DFT results

With r2SCAN, we obtain for tetragonal Ca₂Rh₃ZnGe₄ (P-4m2, no. 115) a field gradient Vzz (Ca) of 1.39 ×10²¹ V/m², a field gradient's asymmetry (Ca) of 0.31, a quadrupole coupling size (Ca) of 1.37 MHz, a highest NQR line (Ca) of 0.291 MHz, a field gradient Vzz (Zn) of 1.46 ×10²¹ V/m² and a field gradient's asymmetry (Zn) of 0.00.